Computed values

tetragonal LaTe2 in #129 | PBE | theoretical density: 6.76 g/cm3 | formation energy with respect to competing phases: -18 meV atom⁻¹ | cohesion energy: 4.42 eV per atom | N(E_F): 0.23 per eV per atom [experimental value: density = 6.82 g/cm³ (Fe2As structure)]
orthorhombic Ca2PdPt2Be in #57 | r2SCAN | theoretical density: 9.37 g/cm3 | formation energy with respect to competing phases: 30 meV atom⁻¹ | cohesion energy: 4.75 eV per atom | N(E_F): 0.27 per eV per atom
cubic Y3Cu3Sb4 in #220 | r2SCAN | theoretical density: 7.16 g/cm3 | formation energy with respect to competing phases: 8 meV atom⁻¹ | cohesion energy: 4.25 eV per atom
tetragonal La4Cu2O4Se3 in #139 | r2SCAN+rVV10 | theoretical density: 6.67 g/cm3 | formation energy with respect to competing phases: 0 meV atom⁻¹ | cohesion energy: 6.14 eV per atom